1. CeZn₃ (Pnma, #62), (001) face, top layer Ce, then Zn: r2SCAN electron work function 2.9 eV
2. β-Ga2O3 (C2/m), Hf on Ga's site next to In on Ga's site: r2SCAN complex binding energy (> 0 is attractive) for (Hf(Ga)-In(Ga))[+1] formed from Hf(Ga)[+1] + In(Ga)[0] 0.00 eV
3. La2Ta3O8S2 (Pnnm), Ta vacancy, site 4e at 0 0 0.29: r²SCAN with HSE06 band edges (remark: Its formation energy is below zero at every Fermi level, so either the crystal takes up this defect in bulk, or a competing phase that would limit it isn't listed) zero-phonon line for electron capture in charge state +1 1.15 eV, E_rel (e⁻ capture at q = +1) 0.35 eV, mean phonon energy ħω for electron capture at q = +1 30 meV, Huang–Rhys factor S (lower bound, electron capture, q = +1) 11.7, classical barrier for electron capture by multiphonon emission at a center of charge +1 0.45 eV, luminescence band maximum for radiative capture of an electron by the defect with charge +1 0.80 eV
4. Ca₃Ge₂P₄ (P2₁/c, #14), substitutional Si impurity at the P site, Wyckoff position 4e at (0.49, 0.2, 0.77): HSE06 (0/−1) acceptor level above the valence band 0.46 eV, (0/−1) acceptor level below the conduction band 0.91 eV
5. AsS₂ (P2₁, #4), (111̄) face, top layer S, then AsS, from the bulk band edges: HSE06 ionization potential 6.0 eV
6. TiMo₅Si₂ (P4̄m2, #115), (100) face, top layer a half-occupied layer of Mo, then Mo₂Si: r2SCAN electron work function 4.3 eV
7. PtN₂S₂ (C2/m, #12), vacant N site: HSE06 (+1/0) donor level above the valence band 0.11 eV, (+1/0) donor level below the conduction band 2.56 eV, (0/−2) transition level above the valence band 2.50 eV, (0/−2) transition level below the conduction band 0.17 eV
8. CoIn₂ (P1̄, #2), (001) face, top layer In, then CoIn₂: r2SCAN surface energy σ 0.8 J/m2
9. TaRhTe₂ (P2₁/c, #14): r²SCAN+rVV10 E_exfol 23.7 meV/Å², exfoliation energy 76 meV atom⁻¹, single-layer ionization energy (IE) 4.85 eV
10. cubic BaSnO3 (Pm-3m), Mn on Sn's site: HSE06 (+2/+1) double donor level above the valence band 0.21 eV, (+2/+1) double donor level below the conduction band 2.30 eV, (+1/0) donor level above the valence band 0.44 eV, (+1/0) donor level below the conduction band 2.07 eV, (0/−1) acceptor level above the valence band 1.96 eV, (0/−1) acceptor level below the conduction band 0.55 eV
11. CsOsP (P4/nmm, #129): r²SCAN+rVV10 total spin magnetic moment with spin-orbit coupling 0.19 μB per formula unit
12. RbSb₂ (C2/m, #12), (001) face, top layer Sb, then Rb: r²SCAN+rVV10 mean tensile surface stress (τ11 + τ22)/2 0.3 N/m